Calculated properties

When cleavage along a (111) plane doped with Sn at Rh sites in cubic Rh (space group Fm-3m, cubic) (4.0 Sn per nm² or 1 per 4 primitive cells of the plane, neutral cell, cut between atomic planes 2.19 Å apart) is calculated with r²SCAN, the unrelaxed E_sep (opening δ = 0.25 Å) is 0.389 J m-2, the unrelaxed E_sep (opening δ = 0.45 Å) is 0.962 J m-2, the unrelaxed E_sep (opening δ = 0.65 Å) is 1.548 J m-2, the unrelaxed E_sep (opening δ = 0.9 Å) is 2.184 J m-2, the unrelaxed E_sep (opening δ = 1.4 Å) is 3.056 J m-2 and the unrelaxed E_sep (opening δ = 2.2 Å) is 3.673 J m-2.
We ran transition-state theory on RPBE//r²SCAN+rVV10 on the etch step (*N)2(*NH)Si(CH3) + HF(g) + H2O(g) → (*N)2(*NH)SiF + CH4(g) + H2O(g) (HF replacing CH3, with H2O as the proton's relay) on β-Si3N4(0001) slab capped with 6.0 NH2/nm² and 6.0 NH/nm² (1.50 nm² cell) (remark: r2SCAN+rVV10 missed its lab check on barriers; a proton is already shared or passed in the adsorbed state) and found that its log₁₀ of the surface reaction rate constant k (s⁻¹) from the adsorbed state at 25 °C is -20.8, its log₁₀ of the surface reaction rate constant k (s⁻¹) from the adsorbed state at 250 °C is -6.6 and its log₁₀ of the surface reaction rate constant k (s⁻¹) from the adsorbed state at 600 °C is 1.0.
When Re migration by the vacancy mechanism in VN (space group P-6m2) (on V's site, paired with a vacancy of V) is calculated with r²SCAN, the q_Bader(Re) at the transition state is 1.25 e, the local magnetic moment on Re in the transition state is 0 Bohr magnetons, the relaxation volume at the saddle point is 3.4 Å³ and the minimum Re-N distance at the transition state is 1.89 Å.
When a Si vacancy (charge -1; spin moment 1 μB; 4.6 Å into the Si from the interface; nearest its centre are Si at 0.8 Å, Si at 2.1 Å and Si at 2.2 Å) in a stack of HfO2 on Si(001) is calculated with PBEsol on HSE06 geometries (remark: atoms' shifts narrowly missed their lab check; one small model of the interface; atoms move off their sites), the defect-induced initial-state Si 2p core-level shift for one atom 3.5 Å from the defect center is -0.08 eV, the defect-induced Si 2p core-level binding energy shift (initial-state approximation, mean of 2 atoms at 3.6 Å from the defect centre) is -0.18 eV, the defect-induced initial-state Si 2p core-level shift for one atom 3.7 Å from the defect center is -0.27 eV, the defect-induced initial-state Si 2p binding-energy shift for one atom 3.8 Å from the defect center (lower-valued of 2 site types at that distance) is -0.36 eV, the initial-state ΔBE(Si 2p) due to the defect (single atom, higher ΔBE of 2 site types 3.8 Å from defect center) is -0.27 eV and the defect-induced initial-state Si 2p core-level shift for one atom 3.9 Å from the defect center is -0.39 eV.
We ran GGA-PBEsol on lattice diffusion of N in fcc Ag (remark: the same calculation in r2SCAN missed its lab check) and found that its migration energy of the N interstitial is 0.66 eV.
We ran r²SCAN+rVV10 on the etch step *Ga + *NH2 + HF(g) → *Ga-F + NH3(g) (HF turning NH2 into NH3; once the site has reacted with 1 HF) on NH2- and H-covered (10-10) face of GaN (one NH2 on each topmost gallium, one H on each topmost nitrogen) (0.99 nm² cell) (remark: the saddle covers only a later part of the step; the saddle may be that of another motion; so low a frequency is only rough) and found that its lower limit on the imaginary-mode frequency νi at the saddle point is 63 cm-1.
We ran r²SCAN+rVV10 on a free-standing slab model of the (101) surface of polar orthorhombic Pmn2_1 HfO2 containing 6 cation layers (indexed on a 3.4 × 5.1 × 3.8 Å cell, with 1 H2O taken up on each face per 26 Å² cell, faces named by its polarization as cut) (remark: not checked against measurements; the film left that phase as it relaxed, and what it became depends on the search) and found that its avg. cation Bader charge, cation layer no. 1 from positive polar face is 2.63 e, its avg. cation Bader charge, cation layer no. 2 from positive polar face is 2.66 e, its avg. cation Bader charge, cation layer no. 3 from positive polar face is 2.67 e, its avg. cation Bader charge, cation layer no. 4 from positive polar face is 2.67 e, its avg. cation Bader charge, cation layer no. 5 from positive polar face is 2.66 e and its avg. cation Bader charge, cation layer no. 6 from positive polar face is 2.64 e.
When a surface N atom (bonded to 3 Al, and to Si of the adsorbate; 0.1 Å above the adsorbate-free surface's top heavy atom) beside reacted SiH3(NMe2) (split into C2H8NSi (on Al and N) and H (on Al)) on bare AlN(10-10) (coverage 1.08 per nm²) is calculated with r²SCAN+rVV10 (remark: other products may be lower), the min. N-Al bond distance is 1.92 Å, the longest N–Al bond length is 1.97 Å and the interatomic distance of the N-Si bond (substrate to adsorbate) is 1.72 Å.
We ran HSE06 on r²SCAN geometries on a Zn atom (bonded to 4 O; to 5 O without the defect; 2.33 Å from the defect) at an O vacancy holding one H (charge +1; as H on metal; the missing O was bonded to 1 Ga and 3 Zn; nearest metals Ga at 1.7 Å, Zn at 2.2 Å, Zn at 2.3 Å, Zn at 2.6 Å and Zn at 3.4 Å) in amorphous Ga-Zn-O with Ga:Zn = 1:2 (remark: such values missed their lab check; a learned potential made the glass) and found that its electric quadrupole interaction constant C_Q(⁶⁷Zn) is -27.2 MHz.
When gaseous SiCpMe3 (name: (cyclopentadienyl)trimethylsilane) is calculated with binary-encounter-Bethe (BEB) theory on Hartree-Fock orbitals with an ωB97M-V threshold (remark: this method missed its lab check), the maximum of the total ionization cross section σ_ion(E) for electron collisions is 22.8 Å².
When gaseous Mg(tBu)2 (name: bis(tert-butyl)magnesium) is calculated with binary-encounter-Bethe (BEB) theory on Hartree-Fock orbitals with an ωB97M-V threshold (remark: not checked against measurements), the electron energy at the ionization cross section maximum is 70 eV.
When O interstitial in amorphous In-Ga-Zn-O (In:Ga:Zn = 3:2:1) (at a site where it rests at charge 0 as a peroxide ion, with O bonded to Ga at 1.88 Å, In at 2.26 Å, and O bonded to In at 2.10 Å, In at 2.24 Å, Fermi level at the conduction band minimum, against ½O2) is calculated with r²SCAN (remark: a learned potential made the glass; not checked against measurements, and a related check on crystals missed; a single hole may be bound too weakly; one site in one model), the formation energy at charge -1 is 0.00 eV.